DFT results

| crystal | symmetry | system | theory | result |
|---|---|---|---|---|
| orthorhombic Rb₂P₅N | Fmmm, No. 69 | - | r2SCAN+D3(BJ) | atomic volume 31 Å3/atom |
| monoclinic PbBiO₂F | P2₁/m, No. 11 | ε = +1.5% along [001], all other strain components zero | r2SCAN | static dielectric constant κ 29 |